Simulation summary

Formula	Case	Method	Remark	Shift on doping of the fourth-lowest level into which the conduction band edge splits (majority spin) [eV]	Spectral weight of the fourth-lowest level into which the conduction band edge splits (majority spin) [%]	Shift on doping of the fifth-lowest level into which the conduction band edge splits (majority spin) [eV]	Spectral weight of the fifth-lowest level into which the conduction band edge splits (majority spin) [%]
2H-MoS2 (P63/mmc) with 6.25% of the S atoms replaced by F (2.3×10²¹ cm⁻³)	bulk, supercell with neutral dopants, fixed undoped r2SCAN+rVV10 lattice, Wyckoff site symmetry m, spin-orbit coupling omitted	r²SCAN on r²SCAN+rVV10 geometries	not checked against measurements; another form is close in energy, and other methods may prefer it	0.074	19	0.215	24